formula & space group & theory & B$_{0}$ [GPa] \\
\hline
Ti3Cu & Pm-3n & PET-OMAD-S (machine-learned potential) & 113 \\
YSc$_{2}$In$_{2}$N$_{5}$ & No. 166 & PBEsol & 189 \\
CaPdCuZn & R3m & PET-MAD-S 1.6 (machine-learned potential) & 58 \\
CoZnSi & P21/m & PBEsol & 134 \\
Li$_{2}$SnSSe$_{2}$ & No. 44 & PET-OMat-S (machine-learned potential) & 29 \\
MgTaAu$_{2}$ & No. 47 & r2SCAN & 136 \\
SrV$_{2}$O$_{6}$ (strontium metavanadate) & No. 12 & MACE-MPA-0 (machine-learned potential) & 55 \\
TiZrWN$_{3}$ & No. 174 & MACE-MPA-0 (machine-learned potential) & 303 \\
Ba$_{2}$SrS$_{3}$ & No. 164 & MACE-MPA-0 (machine-learned potential) & 44 \\
AuAg & No. 166 & PET-OMAD-S (machine-learned potential) & 138 \\
TaPd2Ga & P4/mmm & MACE-MPA-0 (machine-learned potential) & 168 \\
Ti$_{4}$Cd$_{3}$Hg & No. 139 & MACE-MPA-0 (machine-learned potential) & 95 \\
Ca$_{2}$HgNP & No. 123 & PET-OMAD-S (machine-learned potential) & 73 \\
Ga2B4N3P3 & C222 & PET-OMAD-S (machine-learned potential) & 183 \\
Sc$_{2}$ZnSb & No. 38 & PET-OMAD-S (machine-learned potential) & 75 \\
SrMgSe4 & I222 & MACE-MPA-0 (machine-learned potential) & 37 \\